First-principles data

## Rh2CuAl (space group I4/mmm, no. 139), in the Pt2CuAl lattice
LAK results
DOS near EF (about ±0.2 eV): 0.937 states/eV per atom
mean carrier speed at the Fermi energy: 3.739 10⁵ m/s

## CdHgZn5Te7 (space group R3m, no. 160)
HSE06 results
cell volume per atom: 31 Å³/atom

## GaAl3N2P2 (space group P3m1, no. 156)
r2SCAN results
cell volume per atom: 15 Å³/atom

## MgHg2Cd3S3Te3 (space group P31m, no. 157)
r2SCAN results
formation energy from the elements: -0.6 eV/atom